Computed values

Within PBEsol, the (11$\bar{2}$0) face of MoSiC$_2$ (space group P6$_3$mc) (4.6 Å film) is found to have a work function of 4.75 eV. The (001) surface of Au (space group Fm-3m) (6.2 Å film) was studied in revPBE+D3(BJ), where its work function equals 5.13 eV. Experimentally, the (001) surface of Au (Fm-3m) has a work function of 5.47 eV (fcc, single crystal, (001) face). Within LDA, the (11$\bar{2}$0) face of ordered TiSi$_{0.5}$Ge$_{0.5}$ (space group P$\bar{6}$m2) (5.2 Å film) is found to have a work function of 3.80 eV. Within r²SCAN, the (001) face of TiGeSi (space group P2/c) (4.3 Å film) is found to have a work function of 3.87 eV.